First-principles data

When orthorhombic ZrO2 (space group Pca21, orthorhombic) is calculated with RPBE, the G_VRH is 81.97 GPa, the Hill Young's modulus EH is 206.6 GPa, the total energy with respect to the rutile-type structure is 7.22 meV/atom, the Poisson's ratio (Voigt–Reuss–Hill average) is 0.260 and the polycrystalline P-wave velocity is 6.639 km/s. Experimentally, ZrO2 (monoclinic, P21/c) has a shear modulus of 96.5 GPa. Experimentally, ZrO2 (phase not stated) has a Young's modulus of 190 GPa (298 K), a Poisson's ratio of 0.31 (ceramic, sintered) and a longitudinal speed of sound of 7020 m/s (ceramic, sample density 5.70 g/cm3).

We ran PET-MAD-S 1.6 (machine-learned potential) on Mg5S4Te (space group I-4m2) and found that its G_VRH is 20.28 GPa, its Hill Young's modulus EH is 53.95 GPa, its C11 is 86.54 GPa, its C12 is 27.87 GPa, its C13 is 45.61 GPa and its C33 is 64.92 GPa.